Computed values

MACE-MPA-0 (machine-learned potential) predicts that Nb4Co3Ni3Al2 (Pm) (remark: doubtful: the cell and its end members may not have kept one structure) has an enthalpy of mixing ΔH_mix from the P63/mmc end members Nb₂Co₃Al and Nb₂Ni₃Al of -3.961 meV per atom.